monoclinic lead(II) tellurate (PbTeO$_{4}$) (C2/c)
functional: r2SCAN shifted to the HSE06 gap
onset of direct absorption at 1 per μm: 3.29 eV
calculated onset above band gap: 0.12 eV
onset of direct absorption at 10 per μm: 3.95 eV
direct absorption at 589 nm: 0.00 per μm
efficiency of an ideal solar cell 0.5 μm thick by direct absorption: 2.1 %

orthorhombic Cr$_{2}$SiB$_{2}$ (Cmmm)
functional: DFT (r2SCAN)
volume: 9 Å³ per atom

rhombohedral RhNi$_{8}$Y$_{3}$ (R-3m)
functional: DFT (r2SCAN)
states at the Fermi level: 0.72 per eV per atom

monoclinic TiAlCa$_{2}$O$_{5}$ (Cc)
functional: r2SCAN+U
gap slope with pressure: -28.7 meV/GPa
calculated gap slope with log volume: 3.75 eV
calculated least direct gap slope with log volume: 3.98 eV
log moment slope with log volume: 0.15
hydrostatic bulk modulus: 131 GPa

Gd2SiBr2 (P-3m1)
functional: r2SCAN+rVV10
mean spins with what they induce (Gd): 7 μB

Li2Be2O3 (C2/c)
functional: DFT (r2SCAN)
mean Bader charge (Li): 0.89 e
mean Bader charge (Be): 1.75 e
mean Bader charge (O): -1.76 e

tetragonal TaLi$_{2}$NaSe$_{4}$ (P-42m)
functional: r2SCAN+rVV10 shifted to the HSE06 gap
refractive index at 589 nm (across c): 2.06
refractive index at 589 nm (along c): 2.02

monoclinic C$_{13}$H$_{9}$N$_{3}$O (Cc)
functional: r2SCAN+rVV10
formation energy: 0.0 eV per atom

tetragonal Pt$_{3}$YAs (I4mm)
functional: DFT (r2SCAN)
electrons per atom (filled shells, Y 4d): 2.0
band centre from the Fermi level (filled shells, Y 4d): -3.24 eV
electrons per atom (filled shells, Pt 5d): 8.9
band centre from the Fermi level (filled shells, Pt 5d): -3.82 eV
electrons per atom (filled shells, As 4s): 1.6
band centre from the Fermi level (filled shells, As 4s): -12.92 eV

rhombohedral Ga$_{3}$Bi$_{5}$Cl$_{12}$ (R-3c)
functional: r2SCAN+rVV10
field gradient Vzz (Ga): 2.17 ×10²¹ V/m²
field gradient's asymmetry (Ga): 0.70
quadrupole coupling size (Ga): 8.99 MHz
highest NQR line (Ga): 4.85 MHz

tetragonal SnScLa$_{2}$O (P4/mmm)
functional: DFT (r2SCAN)
resistivity times mean free path along worst axis: 41.3 ×10⁻¹⁶ Ω m²

orthorhombic AgNa$_{4}$F$_{5}$ (Immm)
functional: r2SCAN shifted to the HSE06 gap
refractive index at 589 nm (along a): 1.45
refractive index at 589 nm (along b): 1.47
refractive index at 589 nm (along c): 1.44